| Crystal | Symmetry | System | Method | Remark | Work function φ [eV] |
|---|---|---|---|---|---|
| Mg2La3Pt2AuIn | Amm2, #38 | (010) facet, 19.7 Å film | AM05 | - | 1.96 |
| Rh4InSe8 | F-43m, #216 | (001) facet, 5.3 Å film | r²SCAN | - | 5.07 |
| Pt8Ni | I4/mmm, #139 | (001) facet, 7.7 Å film | HSE | - | 5.49 |
| TiTaO4 | - | slab cut parallel to the (010) plane, about 11 Å thick (on the ordered crystal's own axes), with Se for the outermost O | GGA-PBEsol | - | 4.82 |
| LaCoBN | P4/nmm, #129 | (100) facet, 12.9 Å film | LDA | - | 3.29 |
| Cu8Al3 | C2/m, #12 | (100) facet, 8.0 Å film | GGA-PBEsol | - | 4.50 |
| IrAg2Zn8 | Immm, #71 | (001) facet, 11.3 Å film | r²SCAN | - | 4.10 |
| Ti2ZnGe3 | Amm2, #38 | (010) facet, 7.3 Å film | SG4 | doubtful: the cells may differ in a second way, such as a distortion that only some of them made, so their differences needn't come from the stated change | 3.80 |
| Zr2PdSi2 | Immm, #71 | (100) facet, 3.8 Å film | r²SCAN | - | 3.69 |
| Hf2Zr2C3 | P-1 | (001) surface, 5.6 Å film | HSE | - | 2.98 |
| Sc5SbSe5 | C2/m, #12 | (100) facet, 11.5 Å film | r²SCAN | - | 3.79 |
| CuGeO3 | - | neutral Cu vacancy defect in a sheet, 30-atom cell | r2SCAN+rVV10 | not the ground state; doubtful | 7.08 |
| MnHfSb2 | P-3m1, #164 | (10-10) facet, 6.9 Å film | BLYP | - | 4.23 |
| Sr2Ir | - | slab cut parallel to the (110) plane, about 8 Å thick | mBEEF | - | 2.83 |
| MgScGa | Pnma, #62 | (001) facet, 4.1 Å film | LDA | - | 3.70 |
| Ca2Ir2Al3 | C2/m, #12 | (100) facet, 9.4 Å film | LDA | - | 3.64 |
| ZrTi2Sn2S10 | - | As-on-S substitution (next to 3 Ti) in a sheet, 1 in 30 | GGA-PBEsol | doubtful: this method may have relaxed the cell to another structure than the given one | 5.77 |
| Ag2CuSbSe4 | I-42m | (100) surface, 11.5 Å film | GGA-PBEsol | - | 4.93 |
| PdNi2Sn4 | R-3m, #166 | (10-11) facet, 10.6 Å film | HISS | - | 4.60 |
| IrRh2In4 | - | (10-11) film, about 8 Å thick (on the ordered crystal's own axes), with Al for the outermost In | MS-B86bl | - | 4.06 |
| ZrCoSi3 | Cmmm, #65 | (100) facet, 7.6 Å film | MGGAC | - | 4.69 |
| ZnIn2S4 | - | freestanding sheet | LDA | doubtful | 6.70 |
| SrScSn | P4/nmm, #129 | (100) facet, 11.9 Å film | GGA-PBEsol | - | 3.29 |
| NiCu2Al2 | - | slab cut parallel to the (010) plane, about 7 Å thick ({001} on the underlying tetragonal axes), with In for the outermost Al | HSE | - | 4.37 |
| LaNi2Si2 | P4/nmm, #129 | (100) facet, 6.1 Å film | HSE | - | 3.67 |
| LuPb2 | I4/mmm | (101) surface, 10.9 Å film | GGA-PBEsol | - | 3.80 |
| TiIn3 | I4/mmm, #139 | (100) facet, 6.2 Å film | r2SCAN+SOC | - | 4.26 |
| Rh5Pd | P4/mmm | (101) surface, 10.4 Å film | HSE | - | 4.71 |
| tetragonal U3Si | - | (101) facet, 4.8 Å film | PBEsol+SOC | - | 3.75 |
| RuIr3 | R-3m | (11-20) surface, 4.0 Å film | r²SCAN | - | 4.76 |
| Sc3NiZn2 | P4/mmm, #123 | (110) facet, 9.1 Å film | HSE | - | 3.74 |
| Zn3Al | R-3m | (11-20) surface, 4.2 Å film | r²SCAN | - | 4.34 |